Computed values

A Ni(Ge) center in diamond-cubic Ge (Fd-3m, No. 227) (in its lowest form at each charge) was studied in DFT-r2SCAN, where its lowest principal elastic dipole moment at charge -2 and EF = Ev (positive sign: defect expands the lattice) equals -4.9 eV, its middle principal elastic dipole moment at charge -2, Fermi level at VBM (sign convention: positive expands the crystal) equals -4.0 eV and its elastic dipole tensor, max. principal value (q = -2, EF at VBM, > 0 for expansion) equals 2.5 eV. A Fe(i) center in wurtzite GaN (in the lowest form on its migration path) was studied in DFT-r2SCAN (remark: a rival form or path lies close; the supercell may bias an open shell's anisotropy; not checked against measurements), where its lowest principal elastic dipole moment at charge +1 and EF = Ev (positive sign: defect expands the lattice) equals 17.6 eV, its middle principal elastic dipole moment at charge +1, Fermi level at VBM (sign convention: positive expands the crystal) equals 19.7 eV and its elastic dipole tensor, max. principal value (q = +1, EF at VBM, > 0 for expansion) equals 20.5 eV. The (Sb(Sn) + Al(Sn)) complex in rutile SnO2 (in its lowest form at each charge) was studied in DFT-HSE06 (remark: not checked against measurements), where its lowest principal value of the force dipole tensor at defect charge q = 0 (positive when it dilates the crystal) equals -18.8 eV, its intermediate eigenvalue of the elastic dipole tensor in charge state 0 (positive for lattice expansion) equals -14.4 eV and its maximum eigenvalue of the elastic dipole tensor Pij for q = 0 (positive = expansive) equals -10.8 eV. The (Si(Zr) + Cl(O)) complex in monoclinic ZrO2 (P21/c, No. 14) (in its lowest form at each charge) was studied in DFT-HSE06 (remark: not checked against measurements), where its lowest principal elastic dipole moment at charge -1 and EF = Ev (positive sign: defect expands the lattice) equals 1.6 eV, its middle principal elastic dipole moment at charge -1, Fermi level at VBM (sign convention: positive expands the crystal) equals 6.2 eV and its elastic dipole tensor, max. principal value (q = -1, EF at VBM, > 0 for expansion) equals 12.3 eV. Within DFT-HSE06, the (Ti(Si) + Si(C)) complex in 4H-SiC (P63mc, No. 186) (in its lowest form at each charge) (remark: not checked against measurements) is found to have a lowest principal elastic dipole moment at charge +1 and EF = Ev (positive sign: defect expands the lattice) of 5.3 eV, a middle principal elastic dipole moment at charge +1, Fermi level at VBM (sign convention: positive expands the crystal) of 36.1 eV and an elastic dipole tensor, max. principal value (q = +1, EF at VBM, > 0 for expansion) of 36.1 eV. Within DFT-HSE06, the (Va(Al) + O(As)) complex in zinc-blende AlAs (F-43m, No. 216) (in its lowest form at each charge) (remark: not checked against measurements) is found to have a lowest principal elastic dipole moment at charge -2 and EF = Ev (positive sign: defect expands the lattice) of -19.2 eV, a middle principal elastic dipole moment at charge -2, Fermi level at VBM (sign convention: positive expands the crystal) of -19.2 eV and an elastic dipole tensor, max. principal value (q = -2, EF at VBM, > 0 for expansion) of -9.9 eV. Within DFT-HSE06, Sc on Al's site next to Si on Al's site in wurtzite AlN (P63mc) (in its lowest form at each charge) (remark: not checked against measurements) is found to have a lowest principal elastic dipole moment at charge +1 and EF = Ev (positive sign: defect expands the lattice) of 1.7 eV, a middle principal elastic dipole moment at charge +1, Fermi level at VBM (sign convention: positive expands the crystal) of 4.1 eV and an elastic dipole tensor, max. principal value (q = +1, EF at VBM, > 0 for expansion) of 7.3 eV. Within DFT-HSE06, the (S(O) + Nb(Hf)) complex in monoclinic HfO2 (in its lowest form at each charge) (remark: not checked against measurements) is found to have a lowest principal elastic dipole moment at charge +1 and EF = Ev (positive sign: defect expands the lattice) of -5.9 eV, a middle principal elastic dipole moment at charge +1, Fermi level at VBM (sign convention: positive expands the crystal) of 1.8 eV and an elastic dipole tensor, max. principal value (q = +1, EF at VBM, > 0 for expansion) of 17.1 eV. A Pd(i) center in theta-Al2O3 (C2/m, No. 12) (in the lowest form on its migration path) was studied in DFT-PBEsol (remark: a rival form or path lies close; not checked against measurements), where its lowest principal elastic dipole moment at charge +2 and EF = Ev (positive sign: defect expands the lattice) equals 1.3 eV, its middle principal elastic dipole moment at charge +2, Fermi level at VBM (sign convention: positive expands the crystal) equals 17.9 eV and its elastic dipole tensor, max. principal value (q = +2, EF at VBM, > 0 for expansion) equals 33.9 eV. The (P(Ge) + Al(Ge)) complex in hexagonal GeO2 (in its lowest form at each charge) was studied in DFT-HSE06 (remark: the supercell may bias an open shell's anisotropy; not checked against measurements), where its lowest principal elastic dipole moment at charge +1 and EF = Ev (positive sign: defect expands the lattice) equals -3.3 eV, its middle principal elastic dipole moment at charge +1, Fermi level at VBM (sign convention: positive expands the crystal) equals -2.5 eV and its elastic dipole tensor, max. principal value (q = +1, EF at VBM, > 0 for expansion) equals 0.6 eV. Within DFT-HSE06, a Ge(i) center in ZrSiO4 (I41/amd, No. 141) (in the lowest form on its migration path) (remark: a rival form or path lies close; not checked against measurements) is found to have a lowest principal value of the force dipole tensor at defect charge q = 0 (positive when it dilates the crystal) of 13.1 eV, an intermediate eigenvalue of the elastic dipole tensor in charge state 0 (positive for lattice expansion) of 20.7 eV and a maximum eigenvalue of the elastic dipole tensor Pij for q = 0 (positive = expansive) of 26.7 eV. Within DFT-PBEsol, a C(i) center in Si2N2O (Cmc21, No. 36) (in the lowest form on its migration path) (remark: a rival form or path lies close; not checked against measurements) is found to have a lowest principal value of the force dipole tensor at defect charge q = 0 (positive when it dilates the crystal) of 2.4 eV, an intermediate eigenvalue of the elastic dipole tensor in charge state 0 (positive for lattice expansion) of 5.6 eV and a maximum eigenvalue of the elastic dipole tensor Pij for q = 0 (positive = expansive) of 9.6 eV. Within DFT-HSE06, Si on Ga's site next to Zn on Ga's site in CuAu-I ordered InGaAs2 (P-4m2) (an ordered alloy, in its lowest form at each charge) (remark: not checked against measurements) is found to have a lowest principal value of the force dipole tensor at defect charge q = 0 (positive when it dilates the crystal) of -2.1 eV, an intermediate eigenvalue of the elastic dipole tensor in charge state 0 (positive for lattice expansion) of -1.8 eV and a maximum eigenvalue of the elastic dipole tensor Pij for q = 0 (positive = expansive) of -1.6 eV. The (Ga(Si) + Al(Si)) complex in quartz (SiO2) (P3221, No. 154) (in its lowest form at each charge) was studied in DD-r2SCAN (remark: the pair may not be bound; not checked against measurements), where its lowest principal elastic dipole moment at charge -2 and EF = Ev (positive sign: defect expands the lattice) equals 1.2 eV, its middle principal elastic dipole moment at charge -2, Fermi level at VBM (sign convention: positive expands the crystal) equals 3.0 eV and its elastic dipole tensor, max. principal value (q = -2, EF at VBM, > 0 for expansion) equals 6.2 eV. The (Be(C) + Al(C)) complex in C (Fd-3m, No. 227) (in its lowest form at each charge) was studied in DD-r2SCAN, where its lowest principal elastic dipole moment at charge -1 and EF = Ev (positive sign: defect expands the lattice) equals 7.0 eV, its middle principal elastic dipole moment at charge -1, Fermi level at VBM (sign convention: positive expands the crystal) equals 40.3 eV and its elastic dipole tensor, max. principal value (q = -1, EF at VBM, > 0 for expansion) equals 40.3 eV.